B3LYP-D4/C-PCM gives the aqueous cleavage of the As-O bond of As(OH)2-OAs(OH)2 (a cluster model of the native oxide of a III-V compound of As) by H2O2 (keeping its O-O bond) (3 further explicit waters, etchant at 1 mol/L, direct path with no adduct) (remark: this method missed its lab check; a lower path may exist) a Gibbs energy rise at 25 °C (between the two points that set ωB97M-V's barrier) of 75.1 kJ/mol.